Computed values

| formula | symmetry | functional | bulk modulus K [GPa] |
|---|---|---|---|
| GaRh3O6 | Pc | r2SCAN | 244 |
| Li4YZnP3 | R3m | r2SCAN+rVV10 | 66 |
| NiIr3 | Pm-3m | r2SCAN | 321 |
| Sr3Al2Ge2 | Immm | r2SCAN | 44 |
| Cs4Cd2GeSiTe8 | Cc | r2SCAN+rVV10 | 19 |
| CuB3SeS3 | C2/m | r2SCAN | 85 |
| CuVO3 | R3c | r2SCAN+U | 139 |
| tricalcium tungstate | R-3 | r2SCAN+U | 118 |
| Ni2GaSi2 | P6_3/mmc | r2SCAN | 152 |
| Ba6HfO8 | Fm-3m | r2SCAN | 81 |
| NaLi2In3Se3S3 | I212121 | r2SCAN+rVV10 | 37 |
| SmNiZn2 | Cmcm | r2SCAN | 89 |
| Cu2Ta4O11 | C2221 | r2SCAN+U | 187 |
| W2OsN | P-6m2 | r2SCAN | 384 |
| K8Bi3Ta5O24 | Pm-3m | r2SCAN | 173 |
| Cu2Zn3O5 | I-4m2 | r2SCAN+U | 152 |